Calculated properties

* HfWO5 [Pm]: r2SCAN meta-GGA (remark: doubtful: the cell's symmetry or starting geometry may have kept it from a lower structure) mean nearest-neighbor separation 1.898 Å
* monoclinic Al6N5P [No. 8], on the lattice of Ga6N5P: GGA-PBEsol mean nearest-neighbor separation 1.970 Å, average Al-site bond length (first coordination sphere) 2.003 Å
* trigonal In4SbAs3 [No. 156], +1.6% biaxial strain in the (0001) plane, other dimensions held: GGA-PBEsol mean nearest-neighbor separation 2.682 Å, shortest center-to-vertex distance in the Sb coordination polyhedron 2.785 Å, longest Sb bond length in the first coordination shell 2.850 Å
* tetragonal Sn2Hg2SeTe3 [No. 123], on the lattice of Pb2Sn2SeTe3: GGA-PBE mean nearest-neighbor separation 3.148 Å, mean Hg-site bond distance (CN = 6) 3.209 Å
* CuSr2O2I2, nanosheet, +0.5% biaxial strain in its plane: GGA-PBE mean nearest-neighbor separation 2.593 Å, thickness d from the bottommost to the topmost atom 6.857 Å, shortest center-to-vertex distance in the I coordination polyhedron 3.379 Å, longest I bond length in the first coordination shell 3.429 Å
* I-AuBr [I41/amd], +2% biaxial strain in the (110) plane, other dimensions held: PBE+D3(BJ) mean nearest-neighbor separation 2.437 Å, shortest center-to-vertex distance in the Br coordination polyhedron 2.437 Å, longest Br bond length in the first coordination shell 2.437 Å
* monoclinic TiMoTe4 (titanium molybdenum telluride) [No. 11], +3% biaxial strain in the (001) plane, other dimensions held: PBE+D3(BJ) mean nearest-neighbor separation 2.748 Å, shortest center-to-vertex distance in the Te coordination polyhedron 2.696 Å, longest Te bond length in the first coordination shell 2.866 Å
* δ-WN [P-6m2], +3% biaxial strain in the (0001) plane, other dimensions held: GGA-PBEsol mean nearest-neighbor separation 2.222 Å, shortest center-to-vertex distance in the N coordination polyhedron 2.222 Å, longest N bond length in the first coordination shell 2.222 Å
* hexagonal Ta2RuN3 (tantalum ruthenium nitride) [No. 174], on the lattice of Ta2NbN3: GGA-PBEsol mean nearest-neighbor separation 2.054 Å, mean Ru-site bond distance (CN = 6) 2.198 Å
* orthorhombic ScTiN2 (scandium titanium nitride) [No. 59], +2% uniaxial strain along [010], other dimensions held: GGA-PBE mean nearest-neighbor separation 2.155 Å, shortest center-to-vertex distance in the Sc coordination polyhedron 2.214 Å, longest Sc bond length in the first coordination shell 2.249 Å
* B2 RuSc, +1.5% biaxial strain in the (001) plane, other dimensions held: GGA-PBE mean nearest-neighbor separation 2.811 Å, shortest center-to-vertex distance in the Ru coordination polyhedron 2.811 Å, longest Ru bond length in the first coordination shell 2.811 Å
* alpha-cristobalite SiO2 [P41212], +2.4% biaxial strain in the (001) plane, other dimensions held: GGA-PBE mean nearest-neighbor separation 1.624 Å, shortest center-to-vertex distance in the Si coordination polyhedron 1.624 Å, longest Si bond length in the first coordination shell 1.625 Å